First-principles data

An O atom (neighbours Zn at 1.85 Å (which has 3 O), Ga at 1.90 Å (4 O), In at 2.12 Å (3 O); 2.68 Å from the defect) at an O vacancy (charge 0; the missing O was bonded to 2 In and 1 Zn; nearest metals In at 2.1 Å, In at 2.2 Å, Zn at 2.5 Å, Zn at 2.8 Å and Zn at 3.6 Å) in amorphous InGaZnO4 of low density (4.75 g/cm³) was studied in LAK on r2SCAN geometries (remark: such values missed their lab check; a learned potential made the glass), where its ¹⁷O quadrupolar coupling constant C_Q equals 4.48 MHz and its asymmetry parameter η of the electric field gradient tensor equals 0.78.